Computed values

KZn2BO3Br2 (R32), S substituting for O, 1 in 12; DFT-LDA (remark: doubtful: it includes the strain energy of another functional's geometry); substitution energy E_sub: 3.0 eV
α-V₂O₅ (Pmmn), Ge_O defect (1-fold site), 1 in 20; HSE (remark: doubtful: it includes the strain energy of another functional's geometry); substitution energy E_sub: 2.0 eV
CsCdZn3As3 (Pmm2), Hg substituting for Zn (site 2 of 3), 1 in 12; DFT-LDA (remark: doubtful: it includes the strain energy of another functional's geometry); substitution energy E_sub: 0.7 eV
Ba₂ScAsO₆ (Fm3̄m), Ge_As defect, 1 in 4; r2SCAN+rVV10; substitution energy E_sub: 0.4 eV
ZnHfN₂ (P3m1), C_N defect (6-fold site), 1 in 18; optB86b-vdW (remark: doubtful: it includes the strain energy of another functional's geometry); substitution energy E_sub: 3.2 eV
SrCu₂O₂ (I4₁/amd), P_O defect, 1 in 20; HSE; substitution energy E_sub: 3.9 eV
NbSe₂ (P6₃/mmc), Co_Nb defect (site 2 of 2), 1 in 12; r2SCAN+rVV10; substitution energy E_sub: 2.7 eV
HfCuGe₂ (P4/nmm), Y_Hf defect, 1 in 8; PET-OMat-S (machine-learned potential); substitution energy E_sub: -0.3 eV
CaCu₂O₃ (Pmmn), Ga_Cu defect, 1 in 16; SevenNet-0 (machine-learned potential); substitution energy E_sub: -2.2 eV
Sc7Cl12 (R-3), Al substituting for Sc (6-fold site), 1 in 14; optPBE-vdW (remark: doubtful: it includes the strain energy of another functional's geometry); substitution energy E_sub: 3.0 eV
L12 NbIr₃, Pd_Ir defect, 1 in 24; r²SCAN; substitution energy E_sub: 0.7 eV
sinoite (Si₂N₂O), H_O defect, 1 in 12; r²SCAN; substitution energy E_sub: 7.0 eV
MoIr₃ (P6₃/mmc), Cu_Mo defect, 1 in 6; BEEF-vdW; substitution energy E_sub: 1.5 eV
chi-WCo₃, Ni_Co defect, 1 in 18; PET-OMat-S (machine-learned potential); substitution energy E_sub: 0.0 eV
Zn₂SSe (Pm), Cl_S defect (site 1 of 3), 1 in 6; GGA-PBEsol; substitution energy E_sub: 1.6 eV
In4GaAlSb6 (C2), Cd substituting for In (site 2 of 4), 1 in 12; MACE-MPA-0 (machine-learned potential); substitution energy E_sub: 0.1 eV
Ga₇P₂As₅ (I4̄m2), Sb_As defect (site 3 of 3), 1 in 10; DFT-LDA (remark: doubtful: it includes the strain energy of another functional's geometry); substitution energy E_sub: 0.6 eV
FeCoNiAl (F4̄3m), Ru_Co defect, 1 in 8; r²SCAN; substitution energy E_sub: 0.0 eV
CaAu₄Al₈Si (P4mm), Pt_Au defect (site 4 of 4), 1 in 8; r²SCAN; substitution energy E_sub: -1.2 eV
TaFeSi (Pnma), W_Ta defect, 1 in 8; r²SCAN; substitution energy E_sub: 0.9 eV
Pb5Sn2Se7 (C2/m), I substituting for Se (site 4 of 4), 1 in 14; r2SCAN+rVV10+SOC (remark: doubtful: it includes the strain energy of another functional's geometry); substitution energy E_sub: 0.3 eV
Cd₃Zn₂S₅ (Cm), In_Cd defect (site 2 of 3), 1 in 9; r²SCAN; substitution energy E_sub: 1.1 eV
Y2TeS (P63/mmc), Se substituting for S, 1 in 8; WC (remark: doubtful: it includes the strain energy of another functional's geometry); substitution energy E_sub: 0.7 eV
Mg₂Zn₃S₄Se (I4̄m2), Cl_S defect (next to 4 Zn), 1 in 12; r2SCAN+D3(BJ)-ATM; substitution energy E_sub: 2.1 eV
Ti₂Mo (I4/mmm), Hf_Ti defect, 1 in 18; optB88-vdW (remark: doubtful: it includes the strain energy of another functional's geometry); substitution energy E_sub: 0.1 eV
B1 PbSe, Ta_Pb defect, 1 in 16; r²SCAN (remark: doubtful); substitution energy E_sub: 2.4 eV
Ti₄NbNi₃Ge₄ (Pm), Cu_Ni defect (3-fold site), 1 in 6; SevenNet-l3i5 (machine-learned potential); substitution energy E_sub: 0.7 eV
ZrCu₂Ga (Fm3̄m), Hg_Ga defect, 1 in 8; BEEF-vdW (remark: doubtful); substitution energy E_sub: 0.9 eV
Ca2Ir5B4 (Fmmm), Au substituting for Ir (site 3 of 3), 1 in 15; TM (remark: doubtful: it includes the strain energy of another functional's geometry); substitution energy E_sub: 1.6 eV
elpasolite Rb₂NaCuF₆, Zn_Cu defect, 1 in 4; r²SCAN (remark: doubtful: two programs disagree under PBEsol); substitution energy E_sub: -0.6 eV
Cd2HgZnTe4 (Amm2), V substituting for Zn, 1 in 4; r2SCAN+D3(BJ)-ATM; substitution energy E_sub: 0.8 eV
Ga₇N₃P₄ (Cm), Pb_Ga defect (site 4 of 7), 1 in 21; SOGGA; substitution energy E_sub: 2.9 eV